MnP-type NiSi (111) twin boundary with Al in place of Ni, number of solute atoms per unit GB area = 0.88 nm⁻² by r2SCAN meta-GGA -> nearest-neighbor Al-Ni distance (shortest) 2.45 Å, nearest-neighbor Al-Si distance (shortest) 2.50 Å, normal expansion relative to the clean grain boundary 0.04 Å